First-principles data

At the HSE06 (partly with r2SCAN force constants) + T-matrix and Boltzmann transport level, silicon replacing hafnium in monoclinic hafnium oxide in P21/c (1 x 10^20 uncharged defects per cm³, silicon relaxed away from the ideal site, mean over crystal directions) (remark: the same calculation in r2SCAN missed its lab check; the host's anharmonic force constants fit less well than usual) shows a lattice thermal conductivity at 300 K (with only the defect's mass change) of 12.2 W/(m K) and a lattice thermal conductivity at 300 K (with only the defect's force-constant change) of 9.24 W/(m K).

According to ωB97M-V/SMD//B3LYP-D4, the aqueous cleavage of the In-O bond of InF2(H2O)-OIn(OH)2(H2O) (a cluster model of In2O3) by water (3 further explicit waters, in pure water, hydrolysis) (remark: this method missed its lab check; includes the metal's uptake of water; the metal may hold too few waters; forms with a further bridge, which can be much lower, were left out) has a Gibbs energy of the reactant complex relative to the separated reactants (25 °C) of -58.1 kJ/mol, a Gibbs energy of the transition state relative to the separated reactants (In-O breaks, 25 °C) of -5.6 kJ/mol and a Gibbs energy of the product complex relative to the separated reactants (25 °C) of -35.4 kJ/mol.

According to DFT (r2SCAN), aluminum replacing germanium in alpha-quartz germanium dioxide in P3121 (lowest formation energy configuration for each q) (remark: not checked against measurements) has a lowest principal value of the elastic dipole (positive if it expands the crystal) (charge -1, Fermi level at the valence band top) of -0.7 eV, a middle principal value of the elastic dipole (positive if it expands the crystal) (charge -1, Fermi level at the valence band top) of 0.6 eV and a highest principal value of the elastic dipole (positive if it expands the crystal) (charge -1, Fermi level at the valence band top) of 1.7 eV.

According to DFT-LDA, w-AlN:Sc with Sc at 25% of cation sites ((0001) thin film under -3% biaxial strain, one quasirandom Al36Sc12N48 supercell, monodomain state) (remark: not checked against measurements) has a piezoelectric constant d33,f of a clamped film (along its normal) of 4.83 pm/V.

According to HSE06-D3(BJ)//r2SCAN+rVV10, the reaction Cu(CNCH3)* + CNCH3(g) → Cu(CNCH3)2* at a top Cu atom (originally bonded to 3 Cl) on (110) surface of CuCl (A = 1.60 nm² per surface cell) (remark: not checked against measurements; the whole slab distorted, so it may not be the real surface) has a reaction energy of the ligand's uptake of -0.93 eV.

At the transition-state theory on ωB97M-V//r2SCAN+rVV10 level, H2 adsorbed on methylated amorphous SiO2 (a model of SiOCH), with 2.8 Si-CH3 and 1.4 OH per nm², carrying the product of Ru(chd)(CO)3 → Ru(chd)(CO)2* + CO (surface cell area 1.45 nm², p = 10 Pa) (remark: not checked against measurements; one patch of a glass that a learned potential made; the slab may have a lower form) shows a log10 of the equilibrium fractional coverage by the intact molecule, ignoring reactions (250 °C) of -6.9.

At the HSE06//r2SCAN+rVV10 level, S-substituted monoclinic ZrO2(-111) (6.8 O/nm² replaced, initially bare surface) (A = 1.33 nm² per surface cell) shows a highest occupied level of the slab's upper half (relative to vacuum) of -7.33 eV and a lowest unoccupied level of the slab's upper half (relative to vacuum) of -4.21 eV.

According to r2SCAN on r2SCAN+rVV10 geometries, a surface N atom (bonded to 3 Al, and to Al of the adsorbate; level with the adsorbate-free surface's top heavy atom; one of 2 alike) beside reacted AlCl3 (split into AlCl2 (on Al and N) and Cl (on Al)) on bare, unpassivated (10-10) AlN (at a coverage of 1.08/nm²) (remark: other products may be lower) has a Bader charge of N (ground state) of -2.39 e, a Bader charge of N (with the core hole, counting its charge) of -1.76 e and a range of the initial-state N 1s shifts over the like atoms (highest less lowest) of 0.23 eV.

At the HSE06 (partly with r2SCAN force constants) + T-matrix and Boltzmann transport level, Au on Ga's site in β-Ga2O3 in C2/m (octahedral Ga site, charge +2, no free-carrier scattering, averaged over directions) (remark: the same calculation in r2SCAN missed its lab check on dopants that give free carriers; the defect's scattering is probably a little low) shows a lattice thermal conductivity at 300 K (1e17 defects/cm³) of 16.2 W/(m K), a lattice thermal conductivity at 300 K (1e18 defects/cm³) of 16.2 W/(m K), a lattice thermal conductivity at 300 K (1e19 defects/cm³) of 16.0 W/(m K), a lattice thermal conductivity at 300 K (1e20 defects/cm³) of 14.0 W/(m K) and a lattice thermal conductivity at 300 K (1e21 defects/cm³) of 8.09 W/(m K).

At the RPBE level, the Σ3 [1-10](111) symmetric tilt grain boundary in RhAl of CsCl type, doped with B on an interstitial site (areal solute density 1/0.61 nm⁻²) (remark: not checked against measurements; the fracture surfaces are metastable) shows a Rice-Wang change in the work of separation per solute atom (negative if embrittling) (solute at its most stable site on either fracture surface) of -0.92 eV.

According to B2GP-PLYP-D3(BJ)//ωB97X-D3(BJ), the gas-phase dissociation SnMe2(OMe) → SnMe(OMe) + CH3 (remark: not checked against measurements) has a bond dissociation energy at 0 K of 1.14 eV.

According to scalar-relativistic r2SCAN, an isolated pair of neutral N and Ca atoms (lowest electronic state found, head-on collision, by centre-of-mass energy) (remark: not checked against measurements) has a distance of closest approach (at 1 eV) of 1.432 Å, a distance of closest approach (at 3 eV) of 1.333 Å, a distance of closest approach (at 10 eV) of 1.145 Å, a distance of closest approach (at 30 eV) of 0.947 Å, a distance of closest approach (at 100 eV) of 0.736 Å and a distance of closest approach (at 1000 eV) of 0.3381 Å.